Computed values

low-density amorphous InGaZnO4 (5.24 g/cm³), Zn atom (bonded to 3 O and 1 H; to 4 O without the defect; 1.73 Å from the defect) at an O vacancy holding one H (charge +1; as H on metal; the missing O was bonded to 2 Ga and 1 Zn; nearest metals Ga at 1.7 Å, Zn at 1.8 Å, Ga at 2.8 Å, Zn at 3.4 Å and Ga at 3.7 Å) by r2SCAN (remark: such values missed their lab check; a learned potential made the glass; the structure isn't a minimum in HSE06; includes a lasting rearrangement of the glass) -> ⁶⁷Zn NQCC (C_Q) 29.0 MHz, EFG asymmetry parameter η 0.25
α-cristobalite SiO2(101) surface with 4.9 single silanol groups per nm², band of the antisymmetric deformation of CH3 bonded to O (4 modes per cell) at the reacting site after the step O-H* + SiPh(OMe)3 → O-SiPh(OMe)2* + MeOH, computational cell 1.6 nm² in area by rev-vdW-DF2 (remark: not checked against measurements; the product may have lower forms) -> absolute IR intensity A per cell (E-field perpendicular to the surface) 6.7 km/mol